According to HSE06 on r2SCAN geometries, an In atom (bonded to 6 O; 3.93 Å from the defect) (the lower in coupling of 2 such) at an O vacancy with one H 2.8 Å away (charge -1; as H on metal; the missing O was bonded to 2 In, 1 Ga and 1 Zn; the metals nearest to the vacant site are In at 1.5 Å, In at 2.1 Å, Zn at 2.2 Å, Ga at 2.2 Å and Ga at 3.4 Å) in non-crystalline In–Ga–Zn oxide with [In]:[Ga]:[Zn] = 3:1:2 (remark: such values missed their lab check, which had only other elements; a learned potential made the glass; metals trap two of the electrons, and in HSE06 such forms are almost never as stable as charge +1) has a quadrupole coupling C_Q of ¹¹⁵In of 250 MHz.
At the LAK on r2SCAN geometries level, an In atom (bonded to 6 O; 3.28 Å from the defect) at interstitial H (charge -1; as H on metal; nearest metals Ga at 1.7 Å, In at 2.3 Å, Ga at 2.9 Å, Ga at 3.2 Å and In at 3.3 Å) in amorphous In-Ga oxide (In:Ga = 3:1) (remark: such values missed their lab check, which had only other elements; a learned potential made the glass; usually not the lowest form at this charge) shows a quadrupole coupling C_Q of ¹¹⁵In of 186 MHz.
According to LAK on r2SCAN geometries, an In atom (bonded to 6 O at 2.14 to 2.26 Å) in amorphous In-Ga-Zn oxide (In:Ga:Zn = 3:1:1) (defect-free, quenched sample 6) (remark: such values missed their lab check, which had only other elements; a learned potential made the glass; the sign means little, as η is near 1) has a quadrupole coupling C_Q of ¹¹⁵In of -182 MHz.
At the HSE06 on r2SCAN geometries level, an In atom (with a share of the trapped electrons; neighbours O at 2.14, 2.22, 2.22 and 2.29 Å; nearest metal In at 3.04 Å; 1.91 Å from the defect) at an O vacancy (charge 0; the missing O was bonded to 4 In; nearest metals In at 1.9 Å, In at 2.0 Å, In at 2.4 Å, In at 2.5 Å and In at 3.6 Å) in amorphous In2O3 (remark: such values missed their lab check, which had only other elements; a learned potential made the glass; it may ionize in a larger cell) shows a quadrupole coupling C_Q of ¹¹⁵In of -274 MHz and a field-gradient asymmetry η of 0.61.